Computed values

At the r2SCAN+rVV10 level, a (0001)-oriented surface of Sc3Sn4N2 (P-3m1) shows a γ_surf of 0.42 J m⁻².
According to DFT (PBEsol), MgAuIn (F-43m) has an incompressibility of 73 GPa.
According to r2SCAN meta-GGA, a (11-26)-oriented surface of PdHfTi2S6 (R-3) has an E_vac − EF of 5.64 eV.
At the DFT (PBEsol) level, Hf3NiPt2InSnSb (Imm2) shows a theoretical Eg of 0.42 eV.
According to r2SCAN+rVV10, a (0001)-oriented surface of K4La10Te11 (P-3m1) has an E_vac − EF of 2.39 eV.
At the r2SCAN meta-GGA level, NaSc2Ti6Mo2N11 (R-3m) shows an incompressibility of 245 GPa.
According to r2SCAN meta-GGA, a (10-12)-oriented surface of CdAs2O6 (P-31m) has an ionisation energy of 7.63 eV.
According to r2SCANh, La16In14SnRuO48 (P-1) has a bandgap calculated with spin–orbit coupling (SOC) of 1.88 eV and a decomposition energy ΔEd (compound minus competing phases) of 15 meV atom⁻¹.